trigonal Ga₂Al₂N₃P (space group P3m1, #156)
functional: HSE12s
density of electronic states g(E) within roughly 0.2 eV on either side of the Fermi level: 0.022 states/eV per atom